First-principles data

Formula & Case & Method & Remark & Fermi level above the 4H-SiC VBM at which charge states -1 and -2 have equal formation energy [eV] \\
\hline
C on Si's site near the interface of nitrided SiO2 on 4H-SiC(11-20) & at a depth of 3.7 Å in the 4H-SiC from interface 2, site bound to 4 C & HISS & one site in one model; one charge is only metastable; the same calculation in HSE06 missed its lab check & 3.88 \\